{"formula": "gas-phase oxidative addition Mo(EtCp)2 + NH3 → MoH(EtCp)2(NH2)", "xc": "ωB97X-D3(BJ)", "interatomic distance of the former N–H bond in the product [Å]": 2.37, "N–H Mayer bond order in the product (broken bond)": 0.00, "length of the newly formed Mo–N bond in the product [Å]": 2.08, "Mayer bond index for the Mo-N bond formed in the product": 0.92, "length of the newly formed Mo–H bond in the product [Å]": 1.66, "Mayer bond index for the Mo-H bond formed in the product": 0.83}